{"compound": "CHCHCC(O)CH2CH2CC/Ir(100)", "method": "rev-vdW-DF2", "shortest adsorbate-to-substrate C–Ir bond distance [Å]": 1.96, "shortest adsorbate-to-substrate O–Ir bond distance [Å]": 2.18, "d_max(C-C) within the adsorbate [Å]": 1.54, "C–O bond distance in the adsorbate [Å]": 1.35}
{"compound": "gas-phase reaction RuCp2 + Si(NH2)4 → Ru(NH2)Cp + Si(NH2)3(cyclo[CHCHCHCHCH])", "system": "second reactant: a molecular model of an amino group; surface modeled: silicon nitride", "method": "transition-state theory with Eckart tunneling on PBE0-D3(BJ)//ωB97X-D3(BJ)", "remark": "not checked against measurements; in ωB97M-V at 300 °C it's limited by the products' separation, so only an upper bound; a second search found a slower path, over a saddle", "log₁₀ of the rate coefficient in cm³ molecule⁻¹ s⁻¹ at 200 °C in the high-pressure limit": -43.3, "log₁₀ of the rate coefficient in cm³ molecule⁻¹ s⁻¹ at 300 °C in the high-pressure limit": -36.8, "log₁₀ of the rate coefficient in cm³ molecule⁻¹ s⁻¹ at 400 °C in the high-pressure limit": -32.9}
{"compound": "the reaction WCl6* → WCl5* + Cl* on Si-terminated tetragonal WSi2(112) precovered with 18.5 W per nm²", "system": "1.24 nm² cell", "method": "rev-vdW-DF2", "remark": "this method puts whole depositions too far uphill; an adsorbed state may be short-lived; it may split as it lands; the layer is metastable", "reaction energy with each species adsorbed separately [eV]": -4.81}
{"compound": "bilayer of GaSe-type GaInS2 (S-Ga-In-S from the bottom) on SnS2 midway between AbC AccA and AbC BaaB stacking", "system": "stacking order: bottom → top, anions: uppercase, in-plane lattices: strained to match", "method": "HSE06-D3(BJ) on r²SCAN+rVV10 geometries", "remark": "not checked against measurements", "potential step (top vacuum minus bottom vacuum) [mV]": -441.2}
{"compound": "N_O-F complex near the a-HfO2/a-In2O3 interface", "system": "depth in a-In2O3 = 2.3 Å, relative to interface 1", "method": "r2SCAN", "remark": "one site in one model; includes a wider rearrangement of the stack; an unsure charge correction; its depth differs with its charge; not checked against measurements", "energy required to remove the F atom to a free atom, with the Fermi level at the VBM of amorphous In2O3 [eV]": 4.33}
{"compound": "unsupported 5-cation-layer (111) slab cleaved from ferroelectric o-ZrO2 (Pca21)", "system": "polar c axis, 4 O replaced with F (2 F per O) on each face of a 46 Å² surface cell", "method": "r²SCAN on r²SCAN+rVV10 geometries", "remark": "not checked against measurements", "E_vac(P+ face) − E_vac(P− face) [eV]": -0.38}
{"compound": "BPSG (Si28B6P4O75 model, Si:B:P = 14:3:2)", "system": "reaction Si-O + CH3OH → Si-OCH3 + H-O of one molecule with one Si-O bond, at one 1.64 Å bond selected for low product energy, attacked Si coordinated by 4 O, leaving O by 1 P and 1 Si, Si–O–P angle 137°", "method": "transition-state theory on r²SCAN+rVV10", "remark": "not checked against measurements; the glass is a bond-switching model; may be several orders of magnitude too high; no tunnelling or back reaction", "log₁₀ k (k in s⁻¹, from the reactant complex, 25 °C)": -9.9, "log10 of the reaction rate per bond in s⁻¹ at 25 °C, in equilibrium with the gas at 1 bar": -9.9}
{"compound": "In-Ga-O in the amorphous phase (In:Ga at. ratio 1:1)", "system": "O atom (bonded to 3 In and 1 Ga; 3.72 Å from the defect) at interstitial H (charge -1; as a hydroxyl; nearest metals Ga at 2.3 Å, Ga at 2.6 Å, In at 2.6 Å, In at 2.9 Å and Ga at 3.1 Å)", "method": "HSE06 on r²SCAN geometries", "remark": "such values missed their lab check; a learned potential made the glass; metals trap two of the electrons, and in HSE06 such forms are almost never as stable as charge +1; includes a lasting rearrangement of the glass", "nuclear quadrupole coupling constant C_Q of ¹⁷O [MHz]": 2.29}
{"compound": "CuAl2", "space_group": "I4/mcm", "system": "freestanding 3.11-nm-thick (110)-oriented thin film, ordered fluorine adsorption at 4.9 atoms/nm² on the upper face of a slab of 29 atomic planes, each side ending in Al initially 1.35 Å from the Al plane beneath, conduction along [1-1-1] at 300 K", "method": "r2SCAN", "remark": "not checked against measurements", "width-normalised Sharvin conductance GSh/W [G₀/nm]": 27.1, "ballistic conductance per unit cross-sectional area [×10¹⁵ S/m²]": 0.675, "ballistic conductance per area normalized to the bulk value": 0.706, "CRTA conductivity divided by the bulk value at identical τ": 0.554, "ballistic conductance relative to the clean film along the same crystal direction": 0.856}
{"compound": "amorphous La2Si2O7", "system": "reaction La-O + NH3 → La-NH2 + H-O of one molecule with one La-O bond, at one 2.43 Å bond picked as typical, with the attacked La bonded to 8 O, and the leaving O to 1 Si and 2 La at angles of 108° and 157° to the bond, at the transition state", "method": "r²SCAN+rVV10", "remark": "a learned potential made the glass; other bonds change too; a higher saddle may lie on the way", "net charge on the attacked La by Bader partitioning [e]": 2.23, "net atomic charge of the leaving O from Bader analysis [e]": -1.51, "AIM charge on the nitrogen atom from the reactant molecule [e]": -1.40, "AIM charge on the hydrogen atom being transferred [e]": 0.61}
{"compound": "otherwise clean GaAs(110) at ε∥ = +1.5%", "system": "reaction CH3* + H* → CH4(g) (recombinative desorption) at two bonded surface atoms (Ga-CH3 and As-H), in-plane supercell area 1.39 nm²", "method": "RPBE//r²SCAN+rVV10", "remark": "r2SCAN+rVV10 missed its lab check on barriers; a higher saddle may lie on the way", "E_act [eV]": 1.50, "ΔE‡_rev (adsorbed products) [eV]": 2.02}
{"compound": "the reaction NiN* → Ni* + N* on Al-terminated Ni2Al3(10-11)", "method": "r²SCAN+rVV10//rev-vdW-DF2", "remark": "the same calculation in rev-vdW-DF2 missed its lab check; the saddle has no imaginary mode on a rigid slab; the saddle is mainly another motion than the bond's breaking", "transition-state energy relative to the adsorbed reactant [eV]": 0.02}
{"compound": "ordered In0.125Al0.875N", "space_group": "Cm", "system": "lithium-for-indium substitution (LiIn), ordered phase of the alloy", "method": "DD-RSH-CAM", "ZPL position for electron capture by a center of charge -1 [eV]": 2.79, "dFC (electron capture, initial charge state -1) [eV]": 0.94, "mean phonon energy ħω for electron capture at q = -1 [meV]": 74, "lower bound to the Huang-Rhys S factor for electron capture at a centre in charge state -1": 12.8, "classical electron capture barrier for charge state -1 [eV]": 0.90, "photoluminescence peak energy for radiative recombination of a conduction-band electron with the defect in charge state -1 [eV]": 1.84}
{"compound": "amorphous 1:3:2 indium-gallium-zinc oxide", "system": "O atom (neighbours Ga at 1.85 Å (which has 4 O), Ga at 1.90 Å (4 O), Zn at 1.92 Å (4 O); 2.28 Å from the defect) at an O vacancy (charge 0; the missing O was bonded to 1 In, 1 Ga and 2 Zn; nearest metals In at 1.5 Å, Zn at 1.8 Å, Ga at 2.0 Å, Zn at 2.5 Å and Ga at 3.6 Å), broadened by 1 eV, energy scale aligned to the experimental peak of ZnO", "method": "r²SCAN with a full core hole", "remark": "not checked against measurements; a learned potential made the glass", "absolute height of the 1st of 2 peaks in the oxygen K-edge absorption spectrum [Mb]": 1.05, "σ_abs at O K-edge peak 2 of 2 [Mb]": 0.63}
{"compound": "amorphous In-Ga-Zn oxide (In:Ga:Zn = 4:1:1)", "system": "In atom (bonded to 4 O; to 5 O without the defect; 2.51 Å from the defect) at an O vacancy holding one H (charge +1; as H on metal; the missing O was bonded to 4 In; nearest metals In at 2.1 Å, In at 2.3 Å, In at 2.5 Å, In at 2.6 Å and Ga at 3.3 Å)", "method": "r2SCAN", "remark": "not checked against measurements; a learned potential made the glass; without the cell's charged background, about 0.2 eV higher per unit of positive charge; with the core hole its sign may differ", "initial-state contribution to the In 1s binding energy shift from the average over In atoms in the defect-free film [eV]": 0.71, "In 1s binding energy shift without final-state effects, relative to the same atom in the absence of the defect [eV]": 0.46}
{"compound": "vacuum-separated ZrO2 (101) slab containing 6 cation planes and constructed from the tetragonal structure (space group P42/nmc)", "system": "indexed on a 3.6 × 3.6 × 5.2 Å cell, with 2 H2O taken up on each face, doped with 1 Ti for Zr per 45 Å² cell, dopants in the middle layers", "method": "r²SCAN on r²SCAN+rVV10 geometries", "remark": "not checked against measurements; sensitive to the arrangement of H", "doping-induced change in vacuum-level offset (absolute value) [eV]": 0.02}
{"compound": "one P atom on a free-standing trigonal-prismatic (1H) MoS2 monolayer with one upper-plane S atom exchanged for O", "system": "where it settles when brought in from above", "method": "HSE06-D3(BJ) on r²SCAN+rVV10 geometries", "remark": "bonds of the sheet break open", "net spin moment [Bohr magnetons]": 1, "computed band gap at Γ for a periodic sheet of 81 atoms [eV]": 1.08}
{"compound": "alpha-Al2O3", "space_group": "R-3c", "system": "rhenium-for-aluminum substitution (ReAl), μ_tot(q = +3) = 1 μB, μ_tot(q = +2) = 2 μB", "method": "DD-r²SCAN", "remark": "such values missed their lab check", "FWHM at 0 K of the luminescence from electron capture by a centre of charge +3 [eV]": 0.75}
{"compound": "Zn2SnO4 (P4122) with W on 25% of the Sn sites (3.1×10²¹ cm⁻³)", "system": "periodic array of neutral dopants, at the undoped r2SCAN lattice, no spin-orbit coupling", "method": "TASK on r²SCAN geometries", "remark": "not checked against measurements", "computed W d in-gap level position (majority spin, mean) relative to the valence band maximum [eV]": 2.67, "computed bottom of the W d level in the majority-spin channel within the bandgap, relative to the valence band maximum [eV]": 2.49, "computed maximum energy of the majority-spin W d-derived gap states above the VBM [eV]": 2.81, "fractional occupation of the majority-spin W d level within the gap [%]": 100, "percentage of the majority-spin W d level in the gap residing on W [%]": 73}
{"compound": "the reaction Si(CH3)(N(C(CH3)(NCH3))(CH3))* → Me-amd* + SiCH3* on Co(0001)", "system": "Me-amd: N,N'-dimethylacetamidinate", "method": "rev-vdW-DF2", "r(N···Si) of the scissile bond in the transition structure [Å]": 2.60, "abs(ν_imag) at the TS, rigid slab [1/cm]": 80, "total net Bader charge of the adsorbed species in the TS geometry [e]": -0.01, "ZPE correction to Ea,fwd [eV]": -0.03}
{"compound": "O vacancy with 2 N in place of 2 O beside it near the interface of orthorhombic Hf0.5Zr0.5O2(100) on amorphous SiO2", "system": "0.3 Å from interface 1, on the orthorhombic Hf0.5Zr0.5O2 side", "method": "TASK", "remark": "one site in one model; a metastable level in HSE06; a nearby site is lower; a lower state of another sort isn't counted; includes a wider rearrangement of the stack; the same calculation in HSE06 missed its lab check", "ε(+4/+3) − E_VBM (orthorhombic Hf0.5Zr0.5O2) [eV]": 0.56}
{"compound": "c-In2O3", "system": "magnesium-nitrogen pair (MgIn–NO), charge +1, spin 1/2, on the In site with 6 O at a mean 2.19 Å, about C1 symmetry, nucleus: In with 5 O at 2.08 to 2.20 Å, 3.06 Å from the atom with the most spin", "method": "HSE06", "remark": "the isotropic part lacks core polarization", "isotropic hyperfine coupling constant a_iso for ¹¹⁵In [MHz]": -22.3, "anisotropic ¹¹⁵In hyperfine interaction constant b (A∥ = a + 2b) [MHz]": 1.34}
{"compound": "4H-SiC", "system": "chlorine-fluorine pair (Cl_C–F_i), 4H polytype, charge +1, spin 1/2, on the hexagonal site of C, about C1 symmetry, nucleus: F with 1 Si at 1.75 Å, part of the defect, 2.81 Å from the atom with the most spin", "method": "HSE06", "remark": "in a test radical the isotropic part was over 25% off the all-electron value", "¹⁹F isotropic hfc constant [MHz]": -1.60, "anisotropic hf coupling A_aniso of ¹⁹F (A∥ = A_iso + 2A_aniso) [MHz]": 1.73}
{"compound": "amorphous In-Ga-Zn oxide (In:Ga:Zn = 2:1:1)", "system": "Ga atom (bonded to 5 O; 2.70 Å from the defect) at interstitial H (charge -1; as H on metal; nearest metals In at 1.8 Å, Ga at 1.9 Å, Ga at 2.7 Å, Ga at 3.2 Å and In at 3.2 Å)", "method": "r2SCAN", "remark": "not checked against measurements; a learned potential made the glass; the structure isn't a minimum in HSE06; usually not the lowest form at this charge; includes a lasting rearrangement of the glass; without the cell's charged background, about 0.2 eV higher per unit of positive charge; with the core hole its sign may differ", "initial-state contribution to the Ga 1s binding energy shift from the average over Ga atoms in the defect-free film [eV]": 0.10, "Ga 1s binding energy shift without final-state effects, relative to the same atom in the absence of the defect [eV]": -0.33}